First-principles data

| formula | system | theory | shortest Nb-Mo distance from the solute [Å] | Bader charge of the Nb solute [e] | Voronoi volume of the Nb solute [Å³] |
|---|---|---|---|---|---|
| Nb at the Σ5 (210)/[001] symmetric tilt GB in body-centred cubic Mo | energetically preferred site, 0.89 nm² of boundary area per solute atom | r2SCAN meta-GGA | 2.75 | 0.75 | 18.5 |